Calculated properties

1. bare (0001)-oriented β-Si3N4 surface, surface N atom (bonded to 2 Si, and to C of the adsorbate; 0.3 Å below the adsorbate-free surface's top heavy atom; one of 2 alike) beside intact adsorbed CoCp(CO)2, surface concentration Γ = 0.67 nm⁻²: r2SCAN+rVV10 (remark: the surface is metastable, as it has a lower form) d_min(N–Si) 1.75 Å, d_max(N–Si) 1.77 Å, nitrogen–carbon bond distance to the adsorbate 1.35 Å
2. Si(100)-(2×1), with one F on each dimer atom, N atom (bonded to 3 Si of the surface) of reacted NF3 (split into N (on Si) and 3 × F (on Si)), coverage 0.85 per nm²: r2SCAN+rVV10 (remark: other products may be lower) shortest N(adsorbate)–Si(surface) bond length 1.71 Å, maximum N–Si bond distance to the substrate 1.82 Å, z coordinate relative to the highest non-hydrogen atom of the slab without adsorbate -2.0 Å